Simulation summary

Formula & Symmetry & Method & Result \\
\hline
CsNiO2 & C2/c & HSE06 hybrid DFT & sizes of the largest moments within atomic spheres (Ni) 0.80 μB; sizes of the largest moments within atomic spheres (O) 0.13 μB \\
YAuTe2 & P-421m & r²SCAN+rVV10 & energy above hull 62 meV/atom; cohesive energy 4.30 eV/atom; density 7.94 g/cm³; formation energy with spin-orbit coupling -0.999 eV/atom \\